crystal & case & theory & remark & Bader charge of Zn (ground state) [e] & Bader charge of Zn (with the core hole, counting its charge) [e] \\
\hline
fluorinated wurtzite ZnO(10-10), with 11.9 F per nm² & surface Zn atom (bonded to 2 F and 2 O, and to Br of the adsorbate; 2.6 Å below the adsorbate-free surface's top heavy atom) beside reacted HBr (split into Br (on Zn) and H (on O)), coverage 0.75 per nm² & r²SCAN on r²SCAN+rVV10 geometries & the surface is metastable, as it has a lower form; other products may be lower & 1.35 & 1.93 \\